Computed values

Within r2SCAN-D4//rev-vdW-DF2, solid-phase SiI$_{4}$ (molecular crystal, space group Pa-3, 8 formula units per primitive cell) (remark: the same calculation in rev-vdW-DF2 missed its lab check on differences between like compounds; melting and decomposition are ignored) is found to have a log10 of the 25 °C saturation vapor pressure in Pa of 3.1, a log10 of the 50 °C saturation vapor pressure in Pa of 3.9, a log10 of the 100 °C saturation vapor pressure in Pa of 5.2, a log10 of the 150 °C saturation vapor pressure in Pa of 6.2 and a temperature at which the vapour pressure of the solid reaches 1 Torr of 273 K.
solid Zn(hmds)2 (molecular crystal, space group P21/c, 4 formula units per primitive cell) was studied in r2SCAN+rVV10//rev-vdW-DF2 (remark: the same calculation in rev-vdW-DF2 missed its lab check on differences between like compounds; melting and decomposition are ignored; a very soft mode may overstate the entropy and pressure), where its log10 of the 25 °C saturation vapor pressure in Pa equals -0.5, its log10 of the 75 °C saturation vapor pressure in Pa equals 2.3, its log10 of the 125 °C saturation vapor pressure in Pa equals 4.3 and its temperature at which the vapour pressure of the solid reaches 1 Torr equals 345 K.
Within rev-vdW-DF2, solid Co(C7H10N2)2(C8H5F3NO)2 (C7H10N2 has SMILES CN(C)c1ccncc1, C8H5F3NO has SMILES [O-]C(=Cc1ccccn1)C(F)(F)F) (molecular crystal, sp. gr. P$\bar{1}$, Z(primitive) = 1) (remark: this method missed its lab check on differences between like compounds; melting and decomposition are ignored; this method overstates metal-organics' vapor pressures, on average over tenfold; a free molecule has an imaginary mode; a very soft mode may overstate the entropy and pressure; this functional's sublimation energies depend on the pseudopotentials) is found to have a log10 of the 25 °C saturation vapor pressure in Pa of -17.3, a log10 of the 275 °C saturation vapor pressure in Pa of 0.4, a log10 of the 325 °C saturation vapor pressure in Pa of 2.2, a log10 of the 375 °C saturation vapor pressure in Pa of 3.6 and a temperature at which the vapour pressure of the solid reaches 1 Torr of 596 K.
Within PBE0-D4//rev-vdW-DF2, solid Zn2(C8H18NO)2(Et)2 (C8H18NO has SMILES CC(CC(C)(C)[O-])N(C)C) (molecular crystal, space group P-1, 1 formula unit per primitive cell) (remark: the same calculation in rev-vdW-DF2 missed its lab check on differences between like compounds; melting and decomposition are ignored; this method overstates metal-organics' vapor pressures, on average over tenfold) is found to have a log10 of the 25 °C saturation vapor pressure in Pa of -1.8, a log10 of the 125 °C saturation vapor pressure in Pa of 3.1, a log10 of the 175 °C saturation vapor pressure in Pa of 4.8, a log10 of the 225 °C saturation vapor pressure in Pa of 6.1 and a temperature at which the vapour pressure of the solid reaches 1 Torr of 372 K.
solid Ga2(C8H18As)2(Et)4 (C8H18As has SMILES CC(C)(C)[As-]C(C)(C)C) (molecular crystal, space group P2/c, 2 formula units per primitive cell, hypothetical packing copied from the In analogue) was studied in rev-vdW-DF2 (remark: this method missed its lab check on differences between like compounds; melting and decomposition are ignored; this method overstates metal-organics' vapor pressures, on average over tenfold; this functional's sublimation energies depend on the pseudopotentials), where its log10 of the 25 °C saturation vapor pressure in Pa equals -7.8, its log10 of the 150 °C saturation vapor pressure in Pa equals 0.0, its log10 of the 200 °C saturation vapor pressure in Pa equals 1.9, its log10 of the 250 °C saturation vapor pressure in Pa equals 3.5 and its temperature at which the vapour pressure of the solid reaches 1 Torr equals 479 K.
Within PBE0-D4//rev-vdW-DF2, solid Cr(CO)6 (molecular crystal, space group Pnma, 4 formula units per primitive cell) (remark: the same calculation in rev-vdW-DF2 missed its lab check on differences between like compounds; melting and decomposition are ignored; this method overstates metal-organics' vapor pressures, on average over tenfold) is found to have a log10 of the -50 °C saturation vapor pressure in Pa of -1.4, a log10 of the 0 °C saturation vapor pressure in Pa of 1.7, a log10 of the 25 °C saturation vapor pressure in Pa of 2.8, a log10 of the 50 °C saturation vapor pressure in Pa of 3.7 and a temperature at which the vapour pressure of the solid reaches 1 Torr of 283 K.
solid HgBr2 (molecular crystal, space group Cmc21, 2 formula units per primitive cell) was studied in r2SCAN-D4//rev-vdW-DF2 (remark: the same calculation in rev-vdW-DF2 missed its lab check on differences between like compounds; melting and decomposition are ignored), where its log10 of the 25 °C saturation vapor pressure in Pa equals -0.7, its log10 of the 75 °C saturation vapor pressure in Pa equals 1.2, its log10 of the 125 °C saturation vapor pressure in Pa equals 2.7, its log10 of the 175 °C saturation vapor pressure in Pa equals 3.8 and its temperature at which the vapour pressure of the solid reaches 1 Torr equals 378 K.
solid Mo(C5H4tBu)2Br2 (molecular crystal, P21212, Z = 2 (primitive cell)) was studied in PBE0-D4//rev-vdW-DF2 (remark: the same calculation in rev-vdW-DF2 missed its lab check on differences between like compounds; melting and decomposition are ignored; this method overstates metal-organics' vapor pressures, on average over tenfold), where its log10 of the 25 °C saturation vapor pressure in Pa equals -7.3, its log10 of the 225 °C saturation vapor pressure in Pa equals 2.2, its log10 of the 275 °C saturation vapor pressure in Pa equals 3.5, its log10 of the 325 °C saturation vapor pressure in Pa equals 4.5 and its temperature at which the vapour pressure of the solid reaches 1 Torr equals 495 K.
solid Pd(C9H12F6NO2)2 (C9H12F6NO2 has SMILES COCCN=C(C)CC([O-])(C(F)(F)F)C(F)(F)F) (molecular crystal, sp. gr. P$\bar{1}$, Z(primitive) = 1) was studied in r2SCAN-D4//rev-vdW-DF2 (remark: the same calculation in rev-vdW-DF2 missed its lab check on differences between like compounds; melting and decomposition are ignored; this method overstates metal-organics' vapor pressures, on average over tenfold), where its log10 of the 25 °C saturation vapor pressure in Pa equals -6.6, its log10 of the 175 °C saturation vapor pressure in Pa equals 1.9, its log10 of the 225 °C saturation vapor pressure in Pa equals 3.6, its log10 of the 275 °C saturation vapor pressure in Pa equals 5.0 and its temperature at which the vapour pressure of the solid reaches 1 Torr equals 453 K.
solid Ga2(NiPr2)2H4 (molecular crystal, space group C2/c, 2 formula units per primitive cell, hypothetical packing copied from the Al analogue) was studied in PBE0-D4//rev-vdW-DF2 (remark: the same calculation in rev-vdW-DF2 missed its lab check on differences between like compounds; melting and decomposition are ignored; this method overstates metal-organics' vapor pressures, on average over tenfold; a very soft mode may overstate the entropy and pressure), where its log10 of the 25 °C saturation vapor pressure in Pa equals -1.8, its log10 of the 100 °C saturation vapor pressure in Pa equals 1.8, its log10 of the 150 °C saturation vapor pressure in Pa equals 3.5, its log10 of the 200 °C saturation vapor pressure in Pa equals 4.8 and its temperature at which the vapour pressure of the solid reaches 1 Torr equals 382 K.
solid Cu(S2CNMe2)2 (molecular solid crystallizing in C2/c, primitive cell containing 4 formula units) was studied in rev-vdW-DF2 (remark: this method missed its lab check on differences between like compounds; melting and decomposition are ignored; this method overstates metal-organics' vapor pressures, on average over tenfold; a very soft mode may overstate the entropy and pressure; this functional's sublimation energies depend on the pseudopotentials), where its log10 of the 25 °C saturation vapor pressure in Pa equals -8.3, its log10 of the 175 °C saturation vapor pressure in Pa equals 0.4, its log10 of the 225 °C saturation vapor pressure in Pa equals 2.1, its log10 of the 275 °C saturation vapor pressure in Pa equals 3.5 and its temperature at which the vapour pressure of the solid reaches 1 Torr equals 498 K.
Within PBE0-D4//rev-vdW-DF2, solid Al(C3H9As)Cl3 (C3H9As has SMILES C[As](C)C) (hypothetical P21/m molecular crystal with 2 formula units in the primitive cell, packing taken from the Ga analog) (remark: the same calculation in rev-vdW-DF2 missed its lab check on differences between like compounds; melting and decomposition are ignored; this method overstates metal-organics' vapor pressures, on average over tenfold) is found to have a log10 of the 25 °C saturation vapor pressure in Pa of -1.6, a log10 of the 50 °C saturation vapor pressure in Pa of -0.3, a log10 of the 100 °C saturation vapor pressure in Pa of 1.9, a log10 of the 150 °C saturation vapor pressure in Pa of 3.5 and a temperature at which the vapour pressure of the solid reaches 1 Torr of 379 K.
Within r2SCAN+rVV10//rev-vdW-DF2, solid Si2I6 (molecular crystal, space group Pnma, 4 formula units per primitive cell) (remark: the same calculation in rev-vdW-DF2 missed its lab check on differences between like compounds; melting and decomposition are ignored) is found to have a log10 of the 25 °C saturation vapor pressure in Pa of -2.9, a log10 of the 150 °C saturation vapor pressure in Pa of 2.4, a log10 of the 200 °C saturation vapor pressure in Pa of 3.7, a log10 of the 250 °C saturation vapor pressure in Pa of 4.7 and a temperature at which the vapour pressure of the solid reaches 1 Torr of 415 K.
Within r2SCAN+rVV10//rev-vdW-DF2, solid-phase BiI$_{3}$ (R$\bar{3}$, layered, Z(primitive) = 2) (remark: the same calculation in rev-vdW-DF2 missed its lab check on differences between like compounds; melting and decomposition are ignored) is found to have a log10 of the 25 °C saturation vapor pressure in Pa of -10.5, a log10 of the 300 °C saturation vapor pressure in Pa of 1.6, a log10 of the 350 °C saturation vapor pressure in Pa of 2.6, a log10 of the 400 °C saturation vapor pressure in Pa of 3.4 and a temperature at which the vapour pressure of the solid reaches 1 Torr of 600 K.
Within rev-vdW-DF2, solid-phase WOCl$_{4}$ (chain structure, space group I4, 1 formula unit per primitive cell) (remark: this method missed its lab check on differences between like compounds; melting and decomposition are ignored; this functional's sublimation energies depend on the pseudopotentials) is found to have a log10 of the 25 °C saturation vapor pressure in Pa of -2.5, a log10 of the 75 °C saturation vapor pressure in Pa of 0.0, a log10 of the 125 °C saturation vapor pressure in Pa of 2.0, a log10 of the 175 °C saturation vapor pressure in Pa of 3.4 and a temperature at which the vapour pressure of the solid reaches 1 Torr of 403 K.
solid Cd2(S2CNEt2)4 (molecular solid crystallizing in P21/c, primitive cell containing 2 formula units) was studied in r2SCAN+rVV10//rev-vdW-DF2 (remark: the same calculation in rev-vdW-DF2 missed its lab check on differences between like compounds; melting and decomposition are ignored), where its log10 of the 25 °C saturation vapor pressure in Pa equals -11.5, its log10 of the 200 °C saturation vapor pressure in Pa equals -0.5, its log10 of the 250 °C saturation vapor pressure in Pa equals 1.3, its log10 of the 300 °C saturation vapor pressure in Pa equals 2.7 and its temperature at which the vapour pressure of the solid reaches 1 Torr equals 551 K.